With r²SCAN, we obtain for Zn6Mn4Mg2K3P9 (Cm, #8) a twist of the spin spiral of 324 ° per nm, a period of the spin spiral of 11 Å and an angle from collinear of the spiral's nearest spins that turn of 65 °.
With r2SCAN+U, we obtain for Cu2NaO2 (C2/m, #12) a twist of the spin spiral of 218 ° per nm, a period of the spin spiral of 17 Å and an angle from collinear of the spiral's nearest spins that turn of 64 °.